Mn2SiTi (P4/mmm)
functional: r2SCAN
Bader partial charge averaged over Mn sites: -0.21 e
Bader partial charge averaged over Ti sites: 1.20 e
Bader partial charge averaged over Si sites: -0.79 e

IrLa2Zn (P21/m)
functional: r2SCAN
interband imaginary permittivity ε″ at 0.5 eV: 84
interband imaginary permittivity ε″ at 0.75 eV: 46
interband imaginary permittivity ε″ at 1 eV: 34
interband imaginary permittivity ε″ at 1.25 eV: 26
interband imaginary permittivity ε″ at 1.5 eV: 18
interband imaginary permittivity ε″ at 2 eV: 13

K2Tl2PtO6 (C2/m)
functional: r2SCAN
shortest Pt–O distance: 2.01 Å
shortest Tl–O distance: 2.30 Å
shortest K–O distance: 2.69 Å

Se6V2W (C2/m)
functional: r2SCAN+rVV10
ρλ figure of merit along the worst transport axis: 631 ×10⁻¹⁶ Ω m²